First-principles data

[DFT-PBEsol] hydroxylated (-111) surface of monoclinic HfO2 with 2.3 terminal OH/nm² and 2.3 bridging OH/nm², band of the skeletal bend at Mo bonded to five C and O (mixed with the skeletal bend at C bonded to Mo and O; skeletal bend at O bonded to C and Hf; the 2nd highest in wavenumber of 3 such; 2 modes per cell) at the reacting site after the step Mo(CO)6 → Mo(CO)5* + CO, A_cell = 1.3 nm² (remark: not checked against measurements; the product may have lower forms; rough, from few k-points): per-cell infrared absorption intensity summed over x and y in the surface plane = 110 km/mol
[DFT-PBEsol] amorphous SiO2 with 4.1 OH per nm², band of the Si-O stretch of OH bonded to Si (mixed with the motion of the slab's own bonds; the higher in wavenumber of 2 such; one mode per cell) at the reacting site before the step O-H* + O-HfCl3* → (O)2HfCl2* + HCl (earlier: HfCl4 binds at O-H and loses Cl as HCl), 1.5 nm² cell (remark: not checked against measurements; one small patch, and a learned potential made the glass): surface-normal component of the infrared intensity per cell = 11 km/mol
[DFT-PBEsol] otherwise H-covered Ge(001)-2×1, with its top layer of Si, band of the bend of SiH bonded to Cl and two Ge (mixed with the wag of SiH2 bonded to two Ge; the lower in wavenumber of 2 such; one mode per cell) at the reacting site before the step Cl* + H* → HCl(g) (with both atoms from the first of two neighbouring top atoms that aren't dimerised (SiH-Cl and SiH-H); each site atom also has an outer H), 2.6 nm² cell (remark: not checked against measurements): surface-normal component of the infrared intensity per cell = 0.0 km/mol
[rev-vdW-DF2] (001) face of silicon (2×1 structure, rest of the surface covered with H), band of the rock of SiH2 bonded to C and Ge (mixed with the rock of CH3 bonded to Si; one mode per cell) at the reacting site after the step SiH3CH3(g) → SiH2CH3* + H* (at the two atoms of one dimer (bare Ge and bare Ge)), A_cell = 2.4 nm² (remark: not checked against measurements; the product may have lower forms): surface-normal component of the infrared intensity per cell = 1.8 km/mol
[DFT-PBEsol] β-Si3N4(0001) (NH2: 6.0 nm⁻², NH: 6.0 nm⁻²), band of the wag of CH2 bonded to C and N (mixed with the umbrella of CH3 bonded to C; 2 modes per cell) at the reacting site after the step N-H* + Hf(NEtMe)4 → N-Hf(NEtMe)3* + HNEtMe, A_cell = 1.5 nm² (remark: not checked against measurements; the product may have lower forms): surface-normal component of the infrared intensity per cell = 0.4 km/mol
[DFT-PBEsol] hydroxylated α-Al2O3(1-102) surface with 4.1 terminal and 4.1 bridging OH groups per nm², band of the O-H stretch of hydrogen-bonded OH bonded to three Al (5 modes per cell), A_cell = 1.2 nm² (remark: not checked against measurements; rough, from few k-points): per-cell infrared absorption intensity summed over x and y in the surface plane = 9600 km/mol